Task: estimate the DFT-LDA result for FeCo(010) [Cmmm] (4.0 Å film).
Answer: average DOS within approximately ±0.2 eV of the Fermi level 1.032 states/eV per atom, spin polarization near the Fermi level -60.35 % and largest single-site spin moment (m_max) 2.704 μB

Task: estimate the DFT (r2SCAN) result for AlGa2In2As5(11-20) [R3m] (8.4 Å film).
Answer: conduction band minimum below the vacuum level 3.89 eV

Task: estimate the r²SCAN+rVV10 result for Hg substituting for Ga (site 2 of 4) in InGa4AlSb6 [P3m1] (1 in 12) (remark: doubtful).
Answer: total magnetic moment per cell 0.000 μB and largest single-site spin moment (m_max) 0.000 μB

Task: estimate the HSE06@PBE result for Cd6TeSSe4 [Cm].
Answer: computed bandgap 1.17 eV

Task: estimate the r²SCAN+rVV10 result for BiKS2(11-20) [R-3m] (12.3 Å film).
Answer: ionization energy 4.62 eV

Q: What does DFT (PBE) give for a neutral Nb vacancy (site 2 of 3) in TiNb3Al2C2 [P3m1] (32-atom cell)?
A: The average DOS within approximately ±0.4 eV of the Fermi level is 0.354 states/eV per atom.

Task: estimate the optB88-vdW result for a neutral As vacancy in Sb3As [R-3m] (under +1.5% of biaxial strain in the (0001) plane, 32-atom cell, As-rich) (remark: doubtful: it includes the strain energy of another functional's geometry).
Answer: energy of formation 1.45 eV

Task: estimate the hybrid DFT (HSE06) result for TlErSeTe [R3m].
Answer: computed bandgap 0.00 eV